Simulation summary

At the r²SCAN+rVV10 level, LiAlC (space group Pnma) shows a volume of 10.0 Å³/atom.
At the r2SCAN level, Y26Ni5Co9Si13I25 (space group R3) shows a heat of formation of -1.14 eV/atom.
At the HSE06 level, lutetium orthoaluminate (LuAlO₃) (space group Ia3̄) shows a calculated lowest direct bandgap of 6.41 eV.
At the r2SCAN level, Fe19Ga3GeTe4 (space group Pmm2) shows a weighted surface energy of the Wulff shape of 0.98 J m-2, a degree of flatness of the equilibrium particle shape of 1.02, a Wulff shape elongation of 1.53 and a ΔEf (5 nm particle) of 0.109 eV/atom.
According to r2SCAN, the (101̄0) face of Ca₃SbN (space group P6₃/mmc) has a valence band maximum below the vacuum level of 2.91 eV.
At the HSE06 level, Al₂ScYO₆ (space group Pmn2₁) shows a calculated band gap of 6.71 eV.
At the optB86b-vdW level, K₇Cs₂Sb₃ (space group P3̄m1) shows a heat of formation of -0.49 eV/atom.
At the r2SCAN level, a neutral nitrogen vacancy (V_N) in Be₂SrN₂ (space group P4/mbm) shows a change in net magnetic moment per vacancy of 0.00 μB.
According to r2SCAN, AlPd₃H (space group P4/mbm) has a modulus of elasticity in shear of 71 GPa and a Young's modulus (Y) of 188 GPa.
According to r²SCAN+rVV10, P20S3 (space group Pc) has an exfoliation energy of 20.6 meV Å⁻².
According to r2SCAN, TaMnSr₂O₆ (space group I4/m) has a heat of formation of -3.04 eV/atom.
At the r²SCAN+rVV10 level, AlPd₅Na₂I₂Br₂ (space group I4/mmm) shows a calculated band gap of 0.00 eV.
According to r2SCAN, Al₃Si (space group Pm3̄m) has a volume of 15.3 Å³/atom.
According to r2SCAN, the (30-32) surface of TaNb2B6 (space group P6/mmm) has a surface formation energy of 1.99 J m-2.
At the r2SCAN level, Cs3Ge8Si15 (space group Pm-3n) shows a magnetization M of 0.00 μB per atom.
According to r2SCAN, SrZn3Te4 (space group I-42m) has a heat of formation of -0.76 eV/atom.